DFT results

Rb5AgAs2 in R-3m, rhombohedral, tin at the arsenic position (Sn_As), 1 out of 8; PET-OMat-S (machine-learned potential); substitution energy: 1.09 eV
(100)-oriented CaZn3Ge2 surface in C2/m, monoclinic, film thickness 7.2 Å; DFT (LDA); DOS within ~0.2 eV of EF: 0.315 states/eV per atom
HNiOCl in R3m, rhombohedral; DFT-PBEsol; net magnetization: 0.50 μB per atom
ScGeTe3, iodine at the tellurium position (I_Te) (next to 3 Ge and 3 Sc) in a sheet, 1 out of 12; DFT-HSE06; DOS within ~0.4 eV of EF: 0.315 states/eV per atom
Co2CuAl3 in P4/mmm, (110) surface, 4.0 Å film; DFT-r2SCAN; net magnetization: 0.40 μB per atom
(101)-oriented PdSn4 surface in P4/nbm, tetragonal, film thickness 8.5 Å; DFT (LDA) (remark: doubtful: it includes the strain energy of another functional's geometry); surface energy: 0.68 J/m^2
LiZrPtGa in F-43m, cubic, neutral gallium antisite on the zirconium site (Ga_Zr), vs. pure elements, 32 atoms/cell; BLYP (remark: doubtful: it includes the strain energy of another functional's geometry); formation enthalpy: 1.72 eV
Mo12Ir2PtAl in Pmm2, orthorhombic, neutral vacant molybdenum site (Va_Mo) (next to 2 Ir, 10 Mo and 2 Pt), vs. pure elements, 32 atoms/cell; MACE-MPA-0 (machine-learned potential); formation enthalpy: 2.02 eV
Mn4RuCo3 in Pmmm, Ir substituting for Ru, 1 in 4; DFT-PBEsol; DOS within ~0.4 eV of EF: 0.876 states/eV per atom; DOS spin polarization near EF: 70.40 %; total magnetic moment per cell: 60.9 μ_B; maximum spin magnetic moment on a single atom: 2.763 μ_B
Ga2SeS in P2/m, monoclinic, free-standing 2D crystal, 2-layer stack; HISS; theoretical lowest direct band-gap energy E_dir: 3.015 eV; direction-averaged hole mass mh (harmonic mean): 5.045 m0
(010)-oriented TiRu3P2 surface in Pmc2_1, orthorhombic, film thickness 13.6 Å; PET-MAD-S 1.6 (machine-learned potential); surface energy: 2.42 J/m^2
(100)-oriented Ag2GaBS4 surface in I-4, tetragonal, film thickness 11.0 Å; HISS; electron affinity χ: 4.11 eV